Task: estimate the DFT-PBEsol result for Y₅SbTe₄ in I4/m, No. 87.
Answer: net magnetization 0.00 μB/atom

Q: What does HSEsol give for Y₃SbO₆ in R3̄, No. 148?
A: The net magnetization is 0.00 μB/atom.

Task: estimate the DFT-r2SCAN result for Ba₂O(SO₄) in C2/m, No. 12.
Answer: net magnetization 0.00 μB/atom

Q: What does DFT-r2SCAN give for Al₃BC in P6₃cm, No. 185?
A: The net magnetization is 0.00 μB/atom.

Task: estimate the revTPSS result for Ta₂V₂C₃ in C2/m, No. 12.
Answer: net magnetization 0.00 μB/atom

Task: estimate the DFT-HSE06 result for Ca₈HfTi₇O₂₄ in I4/m, No. 87.
Answer: net magnetization 0.00 μB/atom

Q: What does r2SCAN+rVV10 give for Pt₂Cd in Fd3̄m, No. 227?
A: The net magnetization is 0.00 μB/atom.

Q: What does DFT-r2SCAN give for Ti6PdGaN2 in Amm2?
A: The net magnetization is 0.00 μB/atom.

Q: What does DFT-PBEsol give for BiSc₂O₂ in I4/mmm, No. 139?
A: The net magnetization is 0.00 μB/atom.

Q: What does r2SCAN+rVV10 give for palladium monoselenide in P6₃/mmc, No. 194?
A: The net magnetization is 0.00 μB/atom.

Task: estimate the DFT-r2SCAN result for beta-NbPd₃.
Answer: net magnetization 0.00 μB/atom

Task: estimate the r2SCAN+D4 result for ZnSb2Te4 in R-3m.
Answer: net magnetization 0.00 μB/atom

Q: What does DFT-r2SCAN give for NbTeSe in R3m, No. 160 (remark: the magnetic order is undecided)?
A: The net magnetization is 0.29 μB/atom.

Task: estimate the DFT-r2SCAN result for HfTi₂P in P4₂/n, No. 86.
Answer: net magnetization 0.00 μB/atom

Task: estimate the DFT-r2SCAN result for lithium monoboride in P6₃/mmc, No. 194.
Answer: net magnetization 0.00 μB/atom

Task: estimate the r2SCAN+rVV10 result for Y₂SbSe in R3̄m, No. 166.
Answer: net magnetization 0.00 μB/atom

Q: What does r2SCAN+U give for Mn2VO3(PO4) in Cm?
A: The net magnetization is 0.91 μB/atom.

Task: estimate the DFT-r2SCAN result for MnCu₄₈Sn₁₅ in Fmm2, No. 42 (remark: the magnetic order is undecided).
Answer: net magnetization 0.07 μB/atom

Q: What does r2SCAN+rVV10 give for CdZn₂Te₃ in Imm2, No. 44?
A: The net magnetization is 0.00 μB/atom.

Task: estimate the HSE06+D3 result for laurite (ruthenium(IV) sulfide).
Answer: net magnetization 0.00 μB/atom

Q: What does r2SCAN+rVV10 give for Ba₂SiTe₂Se₂ in P2₁/m, No. 11?
A: The net magnetization is 0.00 μB/atom.

Task: estimate the DFT-r2SCAN result for Ca₂Pt₉Ge₃ in C2/c, No. 15.
Answer: net magnetization 0.00 μB/atom

Task: estimate the DFT-r2SCAN result for NaTiSi₂O₆ pyroxene in C2/c, No. 15 (remark: the magnetic order is undecided).
Answer: net magnetization 0.10 μB/atom

Task: estimate the r2SCAN+rVV10 result for Zn2BeO3 in Cc.
Answer: net magnetization 0.00 μB/atom